First-principles data

sodium barium antimonide (NaBaSb) (P$\bar{6}$2m) | r2SCAN+rVV10 | net magnetic moment μ 0.00 μ_B/atom
K$_{4}$OBr$_{2}$ (I4/mmm) | r2SCAN+rVV10 (remark: without LO-TO splitting) | highest-frequency Γ mode without LO–TO splitting 301 cm^-1
Ni2AsPo2 (P63/mmc) | r2SCAN+rVV10 | calculated energy band gap 0.00 eV
Sb$_{2}$O$_{3}$ (C2/c), NSP calculation | r2SCAN+rVV10 | heat of formation -1.43 eV per atom [lab value: Sb2O3 (phase not stated): formation enthalpy -708.8 kJ/mol (298 K)]
HI (P$\bar{4}$2$_{1}$c) | r2SCAN+rVV10 | heat of formation 0.01 eV per atom
AuPH2 (P4222) | an optimally tuned hybrid (PBE-based, with a spin-orbit correction) | calculated difference between the minimum direct gap and the fundamental gap with the optimally tuned hybrid functional 0.00 eV
K3TlF4 (Pm-3m) | HSE | mean atomic volume 20.3 A^3/atom
barium bismuth antimonide (BaBi$_{2}$Sb) (P4/mmm) | r2SCAN+rVV10, from the optical spectrum | intraband plasma frequency 6.38 eV
SrAlTcO6 (P312) | r²SCAN | calculated energy band gap 1.53 eV
CsZnBO$_{3}$ (P2$_{1}$3) | r²SCAN | electron effective mass m* 0.45 m_0
Sr$_{8}$H$_{8}$I$_{5}$Br$_{3}$ (P4mm) | G0W0@r2SCAN (with r2SCAN's spin-orbit coupling added) | calculated spin-orbit-corrected G0W0 minimum direct gap 5.51 eV | calculated energy difference between the lowest direct and fundamental quasiparticle gaps (G₀W₀ including spin–orbit coupling) 0.11 eV
northupite (Na$_{3}$Mg(CO$_{3}$)$_{2}$Cl) | HSE06, on the structure from r2SCAN | high-frequency dielectric constant (HSE06) 2.26